First-principles data

Y₄Ta₂Ga₃C₃ (space group No. 15) by r2SCAN -> field gradient Vzz (Ta) 10.7 ×10²¹ V/m², field gradient's asymmetry (Ta) 0.20, quadrupole coupling size (Ta) 820 MHz, highest NQR line (Ta) 175 MHz
Tl₂AgCuI₄ (space group No. 121) by r2SCAN+rVV10 -> electrons per atom (filled shells, Tl 6s) 1.9, band centre from the valence band top (filled shells, Tl 6s) -4.86 eV, electrons per atom (filled shells, Tl 6p) 1.0, electrons per atom (filled shells, Ag 4d) 9.9, band centre from the valence band top (filled shells, Ag 4d) -3.35 eV, electrons per atom (filled shells, Cu 3d) 9.9
C₁₃H₁₁NNiO₆ (space group No. 2) by r2SCAN+rVV10 -> field gradient Vzz (N) -6.94 ×10²¹ V/m², field gradient's asymmetry (N) 0.22, quadrupole coupling size (N) 3.43 MHz, highest NQR line (N) 2.76 MHz, field gradient Vzz (Ni) 0.77 ×10²¹ V/m², field gradient's asymmetry (Ni) 0.73
BaPt4In6 (space group P-6m2) by r2SCAN -> electrons per atom (filled shells, Ba 5p) 5.9, band centre from the Fermi level (filled shells, Ba 5p) -13.58 eV, electrons per atom (filled shells, Pt 5d) 9.1, band centre from the Fermi level (filled shells, Pt 5d) -3.30 eV, electrons per atom (filled shells, In 5s) 1.1, band centre from the Fermi level (filled shells, In 5s) -5.81 eV
Cs₂Li₂TiTe₄ (space group No. 21) by r2SCAN+rVV10 -> volume 36 Å³ per atom
Li₂PbOsCl₈ (space group No. 2) by r2SCAN+rVV10 -> nearest neighbours (Os–Cl) 2.30 Å, nearest neighbours (Li–Cl) 2.33 Å, nearest neighbours (Pb–Cl) 2.84 Å
MnGaF₅ (space group No. 71) by r2SCAN+U -> energy above hull 22 meV/atom, density 3.97 g/cm³ [observed: MnGaF5 (α, MnCrF5 type, Cmmm): density 4.09 g/cm³ (297 K)]
Hf4NiPd (space group P4/mcc) by r2SCAN -> colour CIELAB (L*) 81, colour CIELAB (a*) -1, colour CIELAB (b*) 9, colour CIELAB (C*) 9
PuCI (space group C2/m) by r2SCAN+rVV10 (remark: One compound that might be among its lowest competing phases, Pu7C3I10 (structure by analogy, space group P-1, with 40 atoms in its primitive cell), went uncalculated, so the energy above the hull may be too low) -> energy above hull 0.0 meV/atom
Li₇H₅O (space group No. 63) by r2SCAN -> formation energy -0.8 eV per atom
Sr5Au2Bi (space group I4/mcm) by r2SCAN (remark: metallic, and in good metals electrons carry most of the heat) -> bulk over shear modulus 2.11, longitudinal sound speed 2.84 km/s, transverse sound speed 1.53 km/s, mean sound speed 1.71 km/s, Debye temperature 155 K, minimum lattice thermal conductivity 0.31 W/(m K)
Na₃Li₃MnI₈ (space group No. 166) by r2SCAN+U+rVV10 shifted to the HSE06 gap -> onset of direct absorption at 1 per μm 4.56 eV, theoretical onset above band gap 0.31 eV, onset of direct absorption at 10 per μm 5.20 eV, direct absorption at 589 nm 0.00 per μm, efficiency of an ideal solar cell 0.5 μm thick by direct absorption 0.0 %
AgGaAl5 (space group P4/mmm) by r2SCAN -> mean Bader charge (Ag) -1.60 e, mean Bader charge (Ga) -0.86 e, mean Bader charge (Al) 0.49 e
ammonium bromide phase III by r2SCAN+rVV10 -> field gradient Vzz (N) -0.007 ×10²¹ V/m², field gradient's asymmetry (N) 0.00, quadrupole coupling size (N) 0.0036 MHz, highest NQR line (N) 0.0027 MHz, field gradient Vzz (H) 2.83 ×10²¹ V/m², field gradient's asymmetry (H) 0.00
elpasolite-type (NH₄)₂NaFeF₆ by HSE06 -> sizes of the largest moments within atomic spheres (Fe) 4.10 μB
Sc₆As₃TeS₂ (space group No. 12) by r2SCAN -> theoretical band gap 0.0 eV